First-principles data

crystal & symmetry & case & method & remark & configurational energy (Cmmm ordering taken as zero) [meV per atom] \\
\hline
orthorhombic ordered Hf$_{0.25}$Ti$_{0.75}$O$_2$ & Imm2, orthorhombic & - & PBE & - & -0.853 \\
WMo & I41/amd & - & PET-OMat-S (machine-learned potential) & - & 0.044 \\
LaSc3N4 & Pm-3m & Imma order with 50% unlike pairs & HSE06+D3(BJ) & doubtful: it includes the strain energy of another functional's geometry & 132.5 \\
rhombohedral Nb1 W1 & R-3m, rhombohedral & - & PET-OMAD-S (machine-learned potential) & - & 0.776 \\
tetragonal In1 N2 Y1 & P4/mmm, tetragonal & - & PBEsol & - & 35.18 \\
orthorhombic ordered Ge$_{0.25}$Si$_{0.75}$O$_2$ & Immm, orthorhombic & - & LDA & doubtful: it includes the strain energy of another functional's geometry & 3.497 \\
HfTa & I41/amd & - & r2SCAN & doubtful: it includes the strain energy of another functional's geometry & 0.996 \\
orthorhombic Al1 N4 Y3 & Cmmm, orthorhombic & Immm ordered phase, 42% dissimilar pairs & SCAN & doubtful: it includes the strain energy of another functional's geometry & 0.001 \\
orthorhombic O9 Te1 W2 & Imma, orthorhombic & Imma ordered phase, 67% dissimilar pairs & LDA & doubtful: it includes the strain energy of another functional's geometry & -13.98 \\